Calculated properties

crystal  space group  theory  mean atomic volume [Å³ per atom]
intermetallic Y$_2$Co$_2$Ga  Cmmm, orthorhombic  MACE-MPA-0 (machine-learned potential)  19.4